At the GFN1-xTB (tight binding) level, In₂Ga₃AlP₆ in P3m1, no. 156 shows a Hill shear modulus of 32.42 GPa, an aggregate Young's modulus Y (VRH) of 84.41 GPa, an elastic tensor component C11 of 115.4 GPa, an elastic tensor component C12 of 52.81 GPa, an elastic tensor component C13 of 38.55 GPa and an elastic tensor component C33 of 149.0 GPa. At the HSE06 hybrid DFT level, SrGdO₄ in Cm, no. 8 shows a Hill shear modulus of 23.99 GPa, an aggregate Young's modulus Y (VRH) of 64.96 GPa, a maximum atom-resolved spin moment of 6.899 μB, a ν_VRH of 0.354, a polycrystalline P-wave velocity of 4.415 km/s and a polycrystalline shear wave velocity of 2.099 km/s.